Calculated properties

Crystal  Space group  System  Functional  DFT (RPBE) adsorption energy for H* [eV]
titanium tantalum molybdenum phosphide (TiTa₆MoP₈)  Cmm2  (001) surface plane  RPBE  -0.63